Calculated properties

Q: What does r²SCAN+rVV10+SOC give for a sheet of Sn2PtSe6 (P-31m) (4 layers)?
A: The ionization potential is 6.05 eV.